Computed values

compound & case & theory & remark & q$_{Bader}$(As) averaged over 2 atoms 2.8 Å from the defect center [e] & atoms-in-molecules (AIM) charge of one arsenic atom 2.9 Å from the defect's center [e] & q$_{Bader}$(In) averaged over 2 atoms 3.1 Å from the defect center [e] & atoms-in-molecules (AIM) charge of one gallium atom 3.9 Å from the defect's center [e] & q$_{Bader}$(Ga) averaged over 2 atoms 4.2 Å from the defect center [e] & q$_{Bader}$(As) averaged over 2 atoms 4.2 Å from the defect center [e] \\
\hline
CuAu-I ordered In$_{0.5}$Ga$_{0.5}$As & substitutional beryllium on the gallium site paired with an arsenic monovacancy, ordered model with indium and gallium on alternate (001) planes (actual alloy mostly disordered), defect charge 0 & r²SCAN & the vacancy's electrons may be shared out unevenly & -1.05 & -1.06 & 0.50 & 0.60 & 0.68 & -0.67 \\